Simulation summary

NaCdAs in Pnma, (001) surface, 16.0 Å film
functional: r2SCAN
mean nearest-neighbour distance: 2.784 angstrom
slab thickness d between the centres of the outermost atoms: 14.95 angstrom
shortest interatomic distance d_min: 2.611 angstrom

zircon-type ScVO4 (110) surface, film 7.2 angstroms in thickness
functional: HSE06
mean nearest-neighbour distance: 1.765 angstrom
slab thickness d between the centres of the outermost atoms: 6.683 angstrom
shortest interatomic distance d_min: 1.690 angstrom

tetragonal Ag2 Mg1 Si1 Te4 (100) surface in I-42m, film 9.4 angstroms in thickness
functional: HSE06
mean nearest-neighbour distance: 2.590 angstrom
slab thickness d between the centres of the outermost atoms: 9.669 angstrom
shortest interatomic distance d_min: 2.468 angstrom

trigonal C1 Ge3 Si2 (11-20) surface in P3m1, film 7.4 angstroms in thickness
functional: PBEsol
mean nearest-neighbour distance: 2.166 angstrom
slab thickness d between the centres of the outermost atoms: 6.758 angstrom
shortest interatomic distance d_min: 1.895 angstrom

tetragonal Cs4 O4 Ru1 (100) surface in I4/m, film 12.8 angstroms in thickness
functional: HSE06
remark: not the ground state
mean nearest-neighbour distance: 2.291 angstrom
slab thickness d between the centres of the outermost atoms: 12.34 angstrom
shortest interatomic distance d_min: 1.852 angstrom

tetragonal ordered Cd0.2Zn0.8Te (100) surface in I-4, film 4.9 angstroms in thickness
functional: HSE06
mean nearest-neighbour distance: 2.561 angstrom
slab thickness d between the centres of the outermost atoms: 4.311 angstrom
shortest interatomic distance d_min: 2.498 angstrom

tetragonal Si1 Ti1 Zr1 (100) surface in P4/nmm, film 9.4 angstroms in thickness
functional: r2SCAN
mean nearest-neighbour distance: 2.669 angstrom
slab thickness d between the centres of the outermost atoms: 7.678 angstrom
shortest interatomic distance d_min: 2.610 angstrom

hexagonal Al3 Ga2 Ru1 Sc3 (10-10) surface in P-62m, film 22.9 angstroms in thickness
functional: r2SCAN
mean nearest-neighbour distance: 2.641 angstrom
slab thickness d between the centres of the outermost atoms: 21.71 angstrom
shortest interatomic distance d_min: 2.519 angstrom

MgRh4Zn3 in R-3m, (11-20) surface, 8.5 Å film
functional: r2SCAN
mean nearest-neighbour distance: 2.559 angstrom
slab thickness d between the centres of the outermost atoms: 6.777 angstrom
shortest interatomic distance d_min: 2.522 angstrom

tetragonal Ga2 Hg1 Po4 (101) surface in I-42m, film 16.5 angstroms in thickness
functional: r2SCAN
mean nearest-neighbour distance: 2.733 angstrom
slab thickness d between the centres of the outermost atoms: 15.76 angstrom
shortest interatomic distance d_min: 2.616 angstrom

monoclinic N2 O1 Zr2 (010) surface in C2/m, film 8.5 angstroms in thickness
functional: HSE06
mean nearest-neighbour distance: 2.057 angstrom
slab thickness d between the centres of the outermost atoms: 6.776 angstrom
shortest interatomic distance d_min: 2.009 angstrom

rhombohedral ordered GaSe0.5S0.5 in R3m, two-dimensional crystal, layer count 4
functional: r2SCAN+D3(BJ)
mean nearest-neighbour distance: 2.392 angstrom
height difference Δz between the highest and lowest atoms: 28.39 angstrom
average interlayer distance d: 7.908 angstrom